Computed values

At the DFT-r2SCAN level, Au3Ag3O4 [R-3m, No. 166] ([0001] axis strained by +3.6%, remaining dimensions unchanged) shows a mean distance to the closest neighbouring atom of 2.024 angstrom, a shortest Ag nearest-neighbour distance of 2.027 angstrom and a longest center-to-vertex distance in the Ag coordination polyhedron of 2.027 angstrom.